Task: estimate the r²SCAN result for Au2 C3 N3 Tl1 (space group #160).
Answer: net magnetization 0.00 Bohr magnetons per atom